HSE06 on r2SCAN geometries gives an O atom (bonded to 3 In and 1 Zn; to 2 In and 1 Zn without the defect; 3.42 Å from the defect) at interstitial H (charge -1; as a hydroxyl; nearest metals In at 2.5 Å, In at 2.8 Å, In at 2.8 Å, In at 3.1 Å and In at 3.4 Å) in amorphous indium-zinc oxide (2:1 In:Zn) (remark: such values missed their lab check; a learned potential made the glass; metals trap two of the electrons, and in HSE06 such forms are almost never as stable as charge +1; includes a lasting rearrangement of the glass) a C_Q(¹⁷O) of 2.84 MHz.
HSE06 on r2SCAN geometries gives an O atom (bonded to 3 In and 1 Zn; 3.11 Å from the defect) at interstitial H (charge -1; as a hydroxyl; nearest metals Zn at 2.2 Å, In at 2.6 Å, Ga at 2.6 Å, In at 2.7 Å and In at 2.8 Å) in amorphous InGaZnO4 (cooled at 3 K/ps) (remark: such values missed their lab check; a learned potential made the glass; metals trap two of the electrons, and in HSE06 such forms are almost never as stable as charge +1; includes a lasting rearrangement of the glass) a C_Q(¹⁷O) of -2.53 MHz.
HSE06 on r2SCAN geometries gives an O atom (bonded to 2 In and 1 Ga; 2.74 Å from the defect) at interstitial H (charge -1; as a hydroxyl; nearest metals Ga at 2.3 Å, In at 2.5 Å, In at 2.7 Å, In at 2.7 Å and In at 2.9 Å) in amorphous In-Ga oxide (In:Ga = 1:1) (remark: such values missed their lab check; a learned potential made the glass; metals trap two of the electrons, and in HSE06 such forms are almost never as stable as charge +1) a C_Q(¹⁷O) of 5.93 MHz.
LAK on r2SCAN geometries predicts that an O atom (bonded to 1 In and 2 Ga; 2.54 Å from the defect) at an O vacancy holding two H (charge 0; as two H on metals; the missing O was bonded to 2 In, 1 Ga and 1 Zn; nearest metals In at 1.6 Å, Ga at 1.8 Å, Zn at 2.7 Å, In at 3.3 Å and Ga at 3.8 Å) in amorphous InGaZnO_x (In/Ga/Zn molar ratio 1/3/2) (remark: such values missed their lab check; a learned potential made the glass; the structure isn't a minimum in HSE06; includes a lasting rearrangement of the glass) has a C_Q(¹⁷O) of -3.43 MHz.
HSE06 on r2SCAN geometries predicts that an O atom (bonded to 2 Ga and 1 Zn at 1.84 to 2.06 Å) in amorphous gallium-zinc oxide (1:1 Ga:Zn) (defect-free, quenched sample 2) (remark: such values missed their lab check; a learned potential made the glass) has a C_Q(¹⁷O) of -3.24 MHz.
r2SCAN meta-GGA predicts that an O atom (bonded to 1 In and 2 Ga; 2.75 Å from the defect) at interstitial H (charge -1; as a hydroxyl; nearest metals In at 2.5 Å, In at 2.7 Å, Zn at 2.7 Å, In at 2.8 Å and Ga at 3.0 Å) in amorphous InGaZnO_x (In/Ga/Zn molar ratio 2/1/1) (remark: such values missed their lab check; a learned potential made the glass; metals trap two of the electrons, and in HSE06 such forms are almost never as stable as charge +1; includes a lasting rearrangement of the glass) has a C_Q(¹⁷O) of 6.03 MHz and an asymmetry η_Q of the quadrupole coupling tensor of 0.23.
LAK on r2SCAN geometries gives an O atom (bonded to 1 In and 3 Zn at 1.94 to 2.21 Å) in amorphous InGaZnO_x (In/Ga/Zn molar ratio 1/1/2) (defect-free, quenched sample 2) (remark: such values missed their lab check; a learned potential made the glass; the sign means little, as η is near 1) a C_Q(¹⁷O) of -2.44 MHz.
r2SCAN meta-GGA gives an O atom (bonded to 1 In and 2 Ga at 1.81 to 2.05 Å) in amorphous indium-gallium oxide (1:2 In:Ga) (defect-free, quenched sample 1) (remark: such values missed their lab check; a learned potential made the glass) a C_Q(¹⁷O) of 5.48 MHz and an asymmetry η_Q of the quadrupole coupling tensor of 0.43.
HSE06 on r2SCAN geometries predicts that an O atom (bonded to 2 In, 1 Ga and 1 Zn; 2.85 Å from the defect) at an O vacancy holding one H (charge +1; as H on metal; the missing O was bonded to 3 In and 1 Ga; nearest metals Ga at 1.8 Å, In at 2.2 Å, In at 2.3 Å, In at 2.3 Å and In at 3.4 Å) in amorphous InGaZnO_x (In/Ga/Zn molar ratio 5/1/3) (remark: such values missed their lab check; a learned potential made the glass) has a C_Q(¹⁷O) of 2.79 MHz.
HSE06 on r2SCAN geometries predicts that an O atom (bonded to 3 In and 1 Ga at 1.86 to 2.38 Å) in amorphous indium-gallium oxide (3:1 In:Ga) (defect-free, quenched sample 3) (remark: such values missed their lab check; a learned potential made the glass) has a C_Q(¹⁷O) of 2.17 MHz.
HSE06 on r2SCAN geometries gives an O atom (bonded to 1 In, 1 Ga and 1 Zn; 2.86 Å from the defect) at an O vacancy holding one H (charge -1; as H on metal; the missing O was bonded to 1 Ga and 3 Zn; nearest metals Ga at 1.7 Å, Zn at 2.0 Å, Zn at 2.7 Å, Zn at 3.1 Å and Zn at 3.2 Å) in amorphous InGaZnO_x (In/Ga/Zn molar ratio 1/3/6) (remark: such values missed their lab check; a learned potential made the glass; it may ionize in a larger cell; metals trap two of the electrons, and in HSE06 such forms are almost never as stable as charge +1) a C_Q(¹⁷O) of 5.69 MHz.
HSE06 on r2SCAN geometries predicts that an O atom (bonded to 3 In at 2.06 to 2.11 Å) in glassy In2O3 (defect-free, quenched sample 4) (remark: such values missed their lab check; a learned potential made the glass) has a C_Q(¹⁷O) of 6.36 MHz.